DFT results

Formula, Symmetry, System, Method, Remark, Result, observed
baddeleyite-type TiO2, P21/c, "(100) surface, 4.7 Å film", PBE, -, E_vac − E_CBM 5.3 eV, TiO2 (phase not stated): electron affinity 4.1 eV
Fe₂Ni, P3̄m1, "(0001) face, thickness t = 7.2 Å", MACE-MPA-0 (machine-learned potential), -, γ_surf 2.5 J m-2, -
Pd, -, "(311) film, about 10 Å thick, with Co for the outermost Pd", PBEsol, -, E_vac − E_F 4.6 eV, -
BiSbSeTe₂, C2/m, "two-dimensional (2D) nanosheet, 3-layer", LDA, -, E_vac − E_CBM 4.9 eV, -
Mg₅Au, R32, "Ag_Au, sublattice concentration 1/4", rVV10, doubtful, mean density of states in a window of roughly ±0.4 eV centred on E_F 0.343 states/eV per atom, -
ordered CuI₀.₂₅Cl₀.₇₅, P4̄3m, -, GFN1-xTB (tight binding), -, bulk modulus B_0 57 GPa, -
IrCuGe₂, Pnnm, "(010) face, thickness t = 13.1 Å", rSCAN, doubtful: it includes the strain energy of another functional's geometry, γ_surf 1.2 J m-2, -
Cd₃Se₂Te, P3m1, "P_Se (site 2 of 2), 25% P substitution", optB86b-vdW, -, calculated energy gap between occupied and unoccupied states 0.000 eV, -